First-principles data

Calculations on the neutral Pb vacancy (site 1 of 2) in Pb$_{4}$SnTe$_{5}$ (#71) (30-atom supercell, referenced to the pure elements) with PET-MAD-S 1.6 (machine-learned potential) yield a defect formation energy of 0.98 eV.
Calculations on a neutral Fe vacancy in Ta2VFe3 (P63/mmc) (36-atom cell, from the pure elements) with PET-OMat-S (machine-learned potential) yield a defect formation energy of 2.02 eV.
Calculations on a neutral Co vacancy in NiCo2Te4 (I41/amd) (28-atom cell, from the pure elements) with DFT-r2SCAN yield a defect formation energy of 1.35 eV.
Calculations on the neutral Pt vacancy in PtNiCu$_{2}$ (#119) (32-atom supercell, referenced to the pure elements) with DFT-PBEsol yield a defect formation energy of 1.84 eV.